Simulation summary

KH$_2$C$_{10}$O$_8$S$_4$ (P-1) was studied in DFT (r2SCAN), where its H–O nearest-neighbor distance equals 1.14 Å, its C–O nearest-neighbor distance equals 1.22 Å, its nearest-neighbour spacing d(C–C) equals 1.36 Å, its C–S nearest-neighbor distance equals 1.72 Å and its K–O nearest-neighbor distance equals 2.69 Å.
Within r²SCAN+rVV10, La2CuSe4 (P21/m) is found to have an average net Bader charge per La atom of 1.83 e, an average net Bader charge per Cu atom of 0.34 e and an average net Bader charge per Se atom of -1.00 e.
LaCrF$_6$ (R-3m) was studied in r²SCAN+U, where its EFG tensor eigenvalue V$_{zz}$ for La equals 7.68 ×10²¹ V/m², its asymmetry parameter of the electric field gradient at La equals 0.01, its absolute value of eQV_zz/h at the lanthanum nucleus equals 38.3 MHz, its highest nuclear quadrupole resonance frequency of lanthanum equals 8.20 MHz, its EFG tensor eigenvalue V$_{zz}$ for Cr equals -1.02 ×10²¹ V/m² and its asymmetry parameter of the electric field gradient at Cr equals 0.00.
Ca2LaAgTe4 (P2/m) was studied in r²SCAN+rVV10 shifted to the HSE06 gap, where its static refractive index n(0) equals 2.73, its clamped-ion dielectric permittivity ε(∞) equals 7.47, its index of refraction n for 589 nm light equals 3.12, its long-wavelength birefringence equals 0.035, its birefringence at 589 nm equals 0.050 and its E$_{onset}$ (direct absorption, α = 1/μm) equals 2.31 eV.
Tm$_3$Fe$_2$Ge$_3$ (Cmcm) was studied in DFT (r2SCAN), where its Bader volume averaged over Tm sites equals 16.3 Å^3, its Bader volume averaged over Fe sites equals 16.0 Å^3 and its Bader volume averaged over Ge sites equals 23.3 Å^3.
Within r²SCAN+U, Ba$_2$U$_2$O$_7$ (Imma) is found to have a theoretical smallest direct band-gap energy E$_g$,dir of 2.29 eV and a theoretical band gap in the presence of spin-orbit coupling of 1.90 eV.
Within DFT (r2SCAN), LiRa$_2$AmO$_6$ (Fm-3m) is found to have an electron effective mass of 50.00 m_e.
Within r²SCAN+U, Ba$_2$CaFeO$_6$ (Fm-3m) is found to have an unscreened plasma energy of the conduction electrons of 1.67 eV, a first (lowest) plasmon energy of 19.97 eV, a percentage of solar radiation absorbed by an opaque slab of 79 %, a daylight transmittance of a 10 nm film of 72 % and a mean imaginary dielectric constant ε₂ due to interband transitions at wavelengths of 800 to 2500 nm of 1.9.
Within hybrid DFT (HSE06), PtPdK2O4 (Amm2) is found to have a theoretical smallest direct band-gap energy E$_g$,dir of 1.64 eV.
Ca$_2$Pd$_3$SnGe$_4$ (P-4m2) was studied in DFT (r2SCAN), where its ε′(633 nm) equals -4.4 and its ε$_2$ at 633 nm equals 16.
Within DFT (r2SCAN), Ca$_2$MgIn$_3$ (Fmmm) is found to have an average net Bader charge per Ca atom of 1.32 e, an average net Bader charge per Mg atom of 1.22 e and an average net Bader charge per In atom of -1.29 e.
CaZn$_2$Br$_6$·6H$_2$O (C2/m) was studied in r²SCAN+rVV10, where its O–H nearest-neighbor distance equals 0.97 Å, its Ca–O nearest-neighbor distance equals 2.34 Å, its H–Br nearest-neighbor distance equals 2.35 Å and its Zn–Br nearest-neighbor distance equals 2.36 Å.